SrAuAs (space group P63/mmc) / r2SCAN / calculated band gap Eg 0.00 eV
BiAsTe3 (space group P21/m) / HSE06 / calculated band gap Eg 0.87 eV
monoclinic Zr(C2O4)(OH)2 (space group C2/c) / HSE06 / calculated band gap Eg 5.07 eV
EuGe(PO4)2 (space group C2/m) / HSE06 / calculated band gap Eg 2.74 eV